First-principles data

Q: What does r2SCAN+rVV10 give for La,Ge-codoped polar orthorhombic (Pca2_1) ZrO2 with La on 6.25% and Ge on 3.12% of the cation sites and compensating vacancies on 1.56% of the O sites (stress-free, one quasi-random Zr29La2GeO63 cell, uniform polarization reversal through the tetragonal structure)?
A: The average displacement of the anions with respect to the cations is 0.465 angstrom and the path-averaged effective charge of an anion is -1.99 e.

Q: What does r2SCAN+rVV10 give for AlN (wurtzite), Zn content 33.3% and Ta content 16.7% of cation sites (stress-free, one quasi-random Al24Zn16Ta8N48 cell, uniform polarization reversal through the layered hexagonal structure)?
A: The average displacement of the anions with respect to the cations is 1.129 angstrom and the path-averaged effective charge of an anion is -2.98 e.

Task: estimate the r2SCAN+rVV10 result for polar orthorhombic Hf0.5Zr0.5O2 doped with 3.12% Ca (cation-site basis) with both compensating (1.56%) and uncompensated (1.56%) vacancies on the O sites (stress-free, one quasi-random Zr16Hf15CaO62 cell, uniform polarization reversal with the polar and spacer layers swapping roles).
Answer: average displacement of the anions with respect to the cations 0.522 angstrom and path-averaged effective charge of an anion -2.01 e

Q: What does r2SCAN+rVV10 give for polar orthorhombic (space group No. 29) ZrO2 with Ge on 6.25% of cation sites and uncompensated V_O on 1.56% of the O sublattice (stress-free, one quasi-random Zr30Ge2O63 cell, uniform polarization reversal with the polar and spacer layers swapping roles)?
A: The average displacement of the anions with respect to the cations is 0.484 angstrom and the path-averaged effective charge of an anion is -1.95 e.

Task: estimate the r2SCAN+rVV10 result for Sn-doped polar orthorhombic HfO2 (Pca2₁) with Sn on 6.25% of cation sites (stress-free, one quasi-random Hf30Sn2O64 cell, uniform polarization reversal through the tetragonal structure).
Answer: average displacement of the anions with respect to the cations 0.563 angstrom and path-averaged effective charge of an anion -1.94 e

Task: estimate the r2SCAN+rVV10 result for ZrO2:Y (Pca2₁, 6.25% cation-site substitution, 1.56% of O sites vacant for charge balance) ((001) film at -3% biaxial strain, one quasi-random Zr30Y2O63 cell, uniform polarization reversal with the polar and spacer layers swapping roles).
Answer: average displacement of the anions with respect to the cations 0.563 angstrom and path-averaged effective charge of an anion -2.08 e

Q: What does r2SCAN+rVV10 give for HfO2:Ni (Pca2₁, 6.25% cation-site substitution, 3.12% of O sites vacant for charge balance) (stress-free, one quasi-random Hf30Ni2O62 cell, uniform polarization reversal with oxygen crossing the cation planes, through Pbcm)?
A: The average displacement of the anions with respect to the cations is 0.741 angstrom and the path-averaged effective charge of an anion is -2.00 e.

Task: estimate the r2SCAN+rVV10 result for Ce-doped polar orthorhombic Hf0.5Zr0.5O2 (Pca2₁) with Ce on 12.5% of cation sites (stress-free, one quasi-random Hf14Zr14Ce4O64 cell, uniform polarization reversal with the polar and spacer layers swapping roles).
Answer: average displacement of the anions with respect to the cations 0.536 angstrom and path-averaged effective charge of an anion -1.94 e

Task: estimate the r2SCAN+rVV10 result for polar orthorhombic (Pca21) Hf0.5Zr0.5O2 with Al on 6.25% of the cation sites and Ta on 6.25% of the cation sites (stress-free, one quasi-random Hf14Zr14Al2Ta2O64 cell, uniform polarization reversal through the tetragonal structure) (remark: the tetragonal structure is distorted).
Answer: average displacement of the anions with respect to the cations 0.512 angstrom and path-averaged effective charge of an anion -1.96 e

Task: estimate the r2SCAN+rVV10 result for HfO2:Al (Pca2₁, 6.25% cation-site substitution, 1.56% of O sites vacant for charge balance) ((111) film at -2% biaxial strain, one quasi-random Hf30Al2O63 cell, uniform polarization reversal through the tetragonal structure) (remark: the polar phase is strongly distorted; the tetragonal structure is distorted).
Answer: average displacement of the anions with respect to the cations 0.430 angstrom and path-averaged effective charge of an anion -1.96 e

Q: What does r2SCAN+rVV10 give for polar orthorhombic (Pca21) ZrO2 with Ni on 3.12% of the cation sites and compensating vacancies on 1.56% of the O sites (stress-free, one quasi-random Zr31NiO63 cell, uniform polarization reversal with oxygen crossing the cation planes, through Pbcm)?
A: The average displacement of the anions with respect to the cations is 0.715 angstrom and the path-averaged effective charge of an anion is -2.00 e.

Task: estimate the r2SCAN+rVV10 result for polar orthorhombic (Pca21) Hf0.5Zr0.5O2 with Sn on 6.25% of the cation sites and uncompensated vacancies on 3.12% of the O sites (stress-free, one quasi-random Hf15Zr15Sn2O62 cell, uniform polarization reversal with oxygen crossing the cation planes, through Pbcm).
Answer: average displacement of the anions with respect to the cations 0.678 angstrom and path-averaged effective charge of an anion -2.12 e